Compound, Space group, Case, Functional, Remark, Result
shorted ferroelectric capacitor of (001)-oriented Hf0.5Zr0.5O2 (space group Pca2_1) with NiO2-terminated LaNiO3(001) electrodes, -, "8 cation planes thick, ordered alloy, cubic perovskite LaNiO3 strained to fit the film, abrupt single-domain model, polarization counted from cubic fluorite", r2SCAN+rVV10, "the same calculation in HSE06 missed its lab check; the electrode is strained by up to 6.2%; an electrode reconstructed; a band edge is near the Fermi level in r2SCAN+rVV10, so carriers may spill into the film", electron barrier (interface that the polarization points away from) 4.60 eV; electron barrier (interface that the polarization points toward) 4.20 eV; hole barrier (interface that the polarization points away from) 0.01 eV; hole barrier (interface that the polarization points toward) 0.40 eV
clean W(110), -, "bis(tert-butylimido)bis(dimethylamido)molybdenum adsorbed on a full inhibitor layer of aniline (bound by aniline → C6H6N* + ½ H2; 2.0 per nm²), at a gas pressure of 10 Pa, in a 1.48 nm² simulation cell", transition-state theory on optB88-vdW//r2SCAN+rVV10, not checked against measurements; with estimated vibrations, "log10 of the equilibrium fractional coverage by the intact molecule, ignoring reactions (250 °C) -4.4"
gas-phase reaction SiH3N(C(CH3)(NCH3))(CH3) → SiHN(C(CH3)(NCH3))(CH3) + H2, -, -, transition-state theory on ωB97M-V//PBE0-D3(BJ) with Lindemann falloff, this method missed its lab check on main-group rates, "log10 of the rate constant in s⁻¹ (300 °C, in 100 Pa of N2) -8.5"
gas-phase dissociative ionization e⁻ + SiF4(thf) → SiF3(thf) + F⁺ + 2 e⁻, -, thf: tetrahydrofuran, B2GP-PLYP-D3(BJ)//ωB97X-D3(BJ), not checked against measurements, thermochemical threshold energy at 0 K 24.18 eV
alpha-quartz SiO2, P3221, "B on Si's site next to interstitial H, charge -1, spin 1/2, about C1 symmetry, nucleus: O with 1 B at 1.47 Å and 1 Si at 1.58 Å, 2.35 Å from the atom with the most spin", r2SCAN on HSE06 geometries, this charge is never the stable one, quadrupole coupling eQVzz/h of ¹⁷O -6.00 MHz; net spin on the atom (in its Voronoi cell) 0.034 electrons
reaction Ti(NH3)CpCl3* → Ti(NH2)CpCl3* + H* on N/Ti-terminated TiN(100), -, -, optB88-vdW//rev-vdW-DF2, the same calculation in rev-vdW-DF2 missed its lab check, activation barrier from the adsorbed reactant 0.57 eV
WC, #187, "freestanding 1.26 nm thick membrane with (10-10) surface orientation, made, 10-atomic-layer slab, asymmetrically terminated, topmost layer C", RPBE on rescaled r2SCAN geometries, this method missed its lab check on elements' work functions, work function (mean of the top and bottom faces) 5.19 eV
Al, #225, "interstitial O paired with Ru substituting for Al, 4.35 Å pair in a 108-site cell, 1 host atom common to both first shells, O–Al coordination number 4", r²SCAN, not checked against measurements; may not be converged with the k-mesh, binding energy (positive if they attract) 0.001 eV
Si44N62H26 model of a-SiN:H with 20% hydrogen content, -, "one CH4 molecule, at one cell's bottleneck, in a ring of 9 Si and 9 N atoms, centred 1.23 Å from the nearest atom of the undisturbed glass, closest contact H to H 1.59 Å, at the transition state", r2SCAN+rVV10, the glass is a bond-switching model, harmonic wavenumber of the guest with the glass held still (7th highest mode) 1390 cm-1; harmonic wavenumber of the guest with the glass held still (8th highest mode) 1310 cm-1; harmonic wavenumber of the guest with the glass held still (9th highest mode) 1280 cm-1; harmonic wavenumber of the guest with the glass held still (10th highest mode) 670 cm-1; harmonic wavenumber of the guest with the glass held still (11th highest mode) 560 cm-1; harmonic wavenumber of the guest with the glass held still (12th highest mode) 510 cm-1
H-covered Si(110), -, "reaction Si3H8(g) + H* → Si2H5* + SiH4(g) (exchange with a surface group; the molecule's Si atom gives one of its own H atoms to the leaving group, and takes the surface's) at a surface Si atom, 1.25 nm² cell", transition-state theory on HSE06-D3(BJ)//r2SCAN+rVV10, not checked against measurements, "log10 of the rate of crossing the barrier in s⁻¹ (from the gas at 1 Torr, per free site, 400 °C) -8.4; log10 of the rate of crossing the barrier in s⁻¹ (from the gas at 1 Torr, per free site, 600 °C) -6.1; log10 of the rate of crossing the barrier in s⁻¹ (from the gas at 1 Torr, per free site, 800 °C) -4.6; log10 of the rate of crossing the barrier in s⁻¹ (from the gas at 1 Torr, per free site, 1000 °C) -3.5; log10 of the rate constant of crossing the barrier in s⁻¹ (from the adsorbed state, 400 °C) -0.4; log10 of the rate constant of crossing the barrier in s⁻¹ (from the adsorbed state, 600 °C) 2.5"
CsCl-type NiAl Σ3 (112)[1-10] symmetric tilt boundary with Cu replacing Al, -, boundary loaded with 1.24 solute atoms per nm², GGA-PBEsol, not checked against measurements, segregation energy from the same sort of site in bulk NiAl (negative if bound) (most stable site) -0.33 eV
the gas-phase ion-pair formation e⁻ + Zr(iPr)(OMe)3 → Zr(OMe)3⁺ + iPr⁻ + e⁻, -, -, ωB97M-V//ωB97X-D3(BJ), not checked against measurements, thermochemical threshold energy at 0 K 8.83 eV
"HfO2:Be (Pca2₁, 3.12% cation-site substitution, 1.56% of O sites vacant for charge balance)", -, "(001) thin film under 0% epitaxial strain, equal biaxial, one Hf31BeO63 SQS supercell, single-domain, Cartesian 1 along the longest lattice vector of the polar cell, 3 along +P with fluorite as the zero of polarization", LDA, not checked against measurements, elastic constant C44 90 GPa; elastic constant C55 91 GPa; elastic constant C66 131 GPa
"second transition state in the aqueous cleavage of the Zn-O bond of Zn(OH)(H2O)2-OZn(OH)(H2O)2 (a cluster model of an oxide of In, Ga, Zn or Sn, such as IGZO or ITO) by HO2⁻ (keeping its O-O bond)", -, "3 further explicit waters, etchant at 1 mol/L, a path on which the metal first binds the new group; at this point: Zn-O breaks", ωB97M-V/SMD//B3LYP-D4, -, intrinsic atomic orbital charge on the central Zn 1.53 e; intrinsic atomic orbital charge on the leaving O -1.10 e
vanadium on W's site in free-standing monolayer WSe2 (2H) under 2% biaxial tension, -, -, HSE, "such sites, shapes and spins missed their lab check", "net spin moment (charge -1) 0.0 μB; distance from the V atom to its nearest neighbour, Se (charge -1) 2.48 Å; Bader charge of the V atom (charge -1) 1.31 e"
gas-phase reaction Ru(Me-amd)2(CO)2 → Ru(Me-amd)(CO)2 + Me-amd, -, "Me-amd: N,N'-dimethylacetamidinate", a collision-limit estimate on r2SCAN-D4//PBE0-D3(BJ) with Lindemann falloff, not checked against measurements, "log10 of an upper bound on the rate constant in s⁻¹ (300 °C, in 100 Pa of N2) -4.9"